Computed values

[r2SCAN+rVV10] SnAu2BaS4 in I222: bulk modulus = 35 GPa
[r²SCAN] GaCaAs in Cmcm: bulk modulus = 57 GPa
[r²SCAN] Mn5CrTi2B2 in P4/mbm: bulk modulus = 135 GPa
[r²SCAN] Ga3Pd2Y2 in C2/m: bulk modulus = 104 GPa
[r²SCAN] Ga3Mo4Zr2C3 in C2/c: bulk modulus = 181 GPa
[r²SCAN] ScGdO3 in R-3: bulk modulus = 159 GPa
[r²SCAN] Pd4HfMg3 in I4/mmm: bulk modulus = 114 GPa
[r²SCAN] AlZnPtCo in F-43m: bulk modulus = 173 GPa
[r²SCAN] Mo6DySe8 in R-3: bulk modulus = 81 GPa
[r²SCAN] Mn2SrC2 in I4/mmm: bulk modulus = 120 GPa
[r²SCAN] FePd4Au3 in P4/mmm: bulk modulus = 169 GPa
[r2SCAN+rVV10] Bi5AgTe8 in F-43m: bulk modulus = 42 GPa
[r²SCAN] TbBi2O4Br in P4/mmm: bulk modulus = 75 GPa
[r²SCAN] Ag3La4O4S4 in I-42m: bulk modulus = 73 GPa
[r²SCAN] Zn3Pt2NiHf3 in P-62m: bulk modulus = 163 GPa
[r2SCAN+rVV10] C14H18Ag2I4N2 in P-1: bulk modulus = 13 GPa
[r²SCAN] Pd2NbMg in P4/mmm: bulk modulus = 144 GPa
[r²SCAN] Ni4Sr2GeSi in P-3m1: bulk modulus = 84 GPa